Calculated properties

formula, symmetry, case, functional, remark, result
Sr3WO6, R-3, (11-20) surface, "G₀W₀@r2SCAN, with the vacuum from r2SCAN", from the mean of two faces 0.7 eV apart; about 0.3 eV less on a face of like energy, "ionisation energy of the most stable surface (G₀W₀) 5.94 eV; E_vac − E_CBM (G0W0, most stable face) 0.55 eV"
LaY2Al3O9, Pnma, -, DFT-HSE06, -, calculated bandgap energy 6.62 eV
SmRu2Si2, I4/mmm, -, DFT (LDA), -, shear modulus 86 GPa; E-modulus 220 GPa
KZr2Nb2Ge2O, P4/nmm, -, DFT-r2SCAN, -, calculated density 6.23 g/cm3; cohesion energy 5.59 eV/atom; DOS at the Fermi level 0.352 per eV per atom